When the (100) C2Ge3Si5 surface (#119) (5.4-Å-thick slab) is calculated with DFT (r2SCAN), the DOS near E_F (about ±0.2 eV) is 0.371 states/eV per atom.
When CuO3Sr2 (#71) is calculated with DFT (PBE), the DOS near E_F (about ±0.2 eV) is 0.122 states/eV per atom.